| formula | method | remark | result |
|---|---|---|---|
| V grown pseudomorphically on Os(0001) | DFT (PBEsol) | the same calculation in r2SCAN+rVV10 missed its lab check on wetting; the program warned about an electronic state | average energy per atom to desorb the whole first monolayer as free atoms 6.01 eV |
| Os grown pseudomorphically on Ag(110) | r2SCAN+rVV10 in VASP | this method missed its lab check on wetting | average energy per atom to desorb the whole first monolayer as free atoms 4.84 eV; energy per atom for the first ML to go subsurface, under the outermost substrate layer -0.78 eV |
| Pt grown pseudomorphically on Zn(0001) | DFT (PBEsol) | the same calculation in r2SCAN+rVV10 missed its lab check on wetting; the program warned about an electronic state | average energy per atom to desorb the whole first monolayer as free atoms 6.38 eV |
| Co grown pseudomorphically on Cu(100) | r2SCAN+rVV10 | this method missed its lab check on wetting | average energy per atom to desorb the whole first monolayer as free atoms 4.40 eV; energy per atom for the first ML to go subsurface, under the outermost substrate layer -0.15 eV |
| Nb grown pseudomorphically on Au(100) | DFT (PBEsol) | the same calculation in r2SCAN+rVV10 missed its lab check on wetting; the program warned about an electronic state | average energy per atom to desorb the whole first monolayer as free atoms 6.89 eV |
| V grown pseudomorphically on Nb(100) | DFT (PBEsol) | the same calculation in r2SCAN+rVV10 missed its lab check on wetting; the program warned about an electronic state | average energy per atom to desorb the whole first monolayer as free atoms 5.80 eV |
| Pt grown pseudomorphically on Fe(100) | rev-vdW-DF2 | the same calculation in r2SCAN+rVV10 missed its lab check on wetting; the program warned about an electronic state | average energy per atom to desorb the whole first monolayer as free atoms 6.61 eV |
| pseudomorphic V on bare TaC(100) | rev-vdW-DF2 | the same calculation in r2SCAN+rVV10 missed its lab check on wetting; the program warned about an electronic state | average energy per atom to desorb the whole first monolayer as free atoms 4.67 eV |
| Pt grown pseudomorphically on Rh(100) | DFT (PBEsol) | the same calculation in r2SCAN+rVV10 missed its lab check on wetting; the program warned about an electronic state | average energy per atom to desorb the whole first monolayer as free atoms 6.79 eV |
| Co grown pseudomorphically on Ir(110) | r2SCAN+rVV10 | this method missed its lab check on wetting | average energy per atom to desorb the whole first monolayer as free atoms 5.44 eV; energy per atom for the first ML to go subsurface, under the outermost substrate layer 0.61 eV |
| Pd grown pseudomorphically on Ta(100) | RPBE | the same calculation in r2SCAN+rVV10 missed its lab check on wetting | average energy per atom to desorb the whole first monolayer as free atoms 4.56 eV; energy per atom for the first ML to go subsurface, under the outermost substrate layer 1.79 eV |
| V grown pseudomorphically on Mo(110) | DFT (PBEsol) | the same calculation in r2SCAN+rVV10 missed its lab check on wetting; the program warned about an electronic state | average energy per atom to desorb the whole first monolayer as free atoms 6.15 eV |
| Ru grown pseudomorphically on Ti(0001) | r2SCAN+rVV10 in VASP | this method missed its lab check on wetting; the slab's magnetism may be an artefact; includes a change of the substrate itself | average energy per atom to desorb the whole first monolayer as free atoms 7.03 eV; energy per atom for the first ML to go subsurface, under the outermost substrate layer -0.22 eV |
| Pd grown pseudomorphically on Au(110) | RPBE | the same calculation in r2SCAN+rVV10 missed its lab check on wetting | average energy per atom to desorb the whole first monolayer as free atoms 2.94 eV; energy per atom for the first ML to go subsurface, under the outermost substrate layer -0.24 eV |
| pseudomorphic Nb on monolayer WSe2 | rev-vdW-DF2 | the same calculation in r2SCAN+rVV10 missed its lab check on wetting; the program warned about an electronic state | average energy per atom to desorb the whole first monolayer as free atoms 4.72 eV |
| pseudomorphic Co on bare WC(0001), ending in W | r2SCAN+rVV10 | this method missed its lab check on wetting | average energy per atom to desorb the whole first monolayer as free atoms 4.86 eV |